According to LAK on r2SCAN geometries, an O atom (bonded to 3 In; 3.72 Å from the defect) at interstitial H (charge -1; as a hydroxyl; nearest metals Zn at 2.4 Å, Zn at 2.4 Å, Ga at 2.5 Å, In at 2.9 Å and Ga at 2.9 Å) in low-density non-crystalline InGaZnO4 (mass density 5.53 g/cm³) (remark: such values missed their lab check; a learned potential made the glass; metals trap two of the electrons, and in HSE06 such forms are almost never as stable as charge +1; includes a lasting rearrangement of the glass) has a ¹⁷O quadrupolar coupling constant C_Q of 3.09 MHz.

According to ωB97M-V//r2SCAN+rVV10, Si(OEt)4 adsorbed on amorphous SiO2 with 4.1 OH per nm² (coverage 0.69 per nm², intact) (remark: the same calculation in r2SCAN+rVV10 missed its lab check; one small patch, and a learned potential made the glass; the surface is metastable, as it has a lower form) has an adsorption energy E_ads (negative = exothermic) of -1.55 eV.